Computed values

[GGA-PBE] rocksalt BrRb: Poisson's ratio (Voigt–Reuss–Hill average) = 0.273, longitudinal wave speed c_L in a polycrystal = 2.530 km s⁻¹, transverse sound velocity v_t of the polycrystalline aggregate = 1.413 km s⁻¹, Debye temperature derived from elastic moduli = 133.5 K; vs experiment: Poisson's ratio = 0.29 (polycrystal, 298 K), longitudinal speed of sound = 2.58 km/s (B1, polycrystal), transverse speed of sound = 1.37 km/s (B1, polycrystal), Debye temperature = 134 K (rocksalt, calorimetric, low-temperature limit)